Li2MnO2F (space group Cc, monoclinic), +1% isotropic strain within the (001) plane
functional: GGA-PBEsol
maximum spin magnetic moment on a single atom: 3.608 μ_B
E(ε) − E(0): 0.838 meV/atom
mean in-plane normal stress in the tension-positive convention: 2.065 GPa

rock-salt CoO
functional: LDA
remark: not the ground state
magnetization M: 1.45 μ_B/atom